Calculated properties

When Cr on Si's site in Si2CN4 (space group Aea2) (with the pure elements as reservoirs) is calculated with r2SCAN with HSE06 band edges (remark: not checked against measurements), the defect formation energy E^f for a mid-gap Fermi level is 2.80 eV and the preferred defect charge q with the electron chemical potential at mid-gap is 0.00 e.
When substitutional Mo on the In site in InAlP2 (space group P-4m2) (μi = μi(pure element) for every species) is calculated with rev-vdW-DF2 with HSE06 band edges (remark: not checked against measurements), the defect formation energy E^f for a mid-gap Fermi level is 2.24 eV and the preferred defect charge q with the electron chemical potential at mid-gap is 1 e.
We ran rev-vdW-DF2 with HSE06 band edges on Cd on Mg's site in MgZnSe2 (space group P-4m2) (an ordered alloy, with the pure elements as reservoirs) (remark: not checked against measurements) and found that its defect formation energy E^f for a mid-gap Fermi level is 1.44 eV and its preferred defect charge q with the electron chemical potential at mid-gap is 0.00 e.
When substitutional Cd on the Al site in Al4Sb3As (space group P-43m) (ordered structure, atoms exchanged with the bulk elements) is calculated with r2SCAN+rVV10 with HSE06 band edges (remark: not checked against measurements), the defect formation energy E^f for a mid-gap Fermi level is 0.78 eV and the preferred defect charge q with the electron chemical potential at mid-gap is -1 e.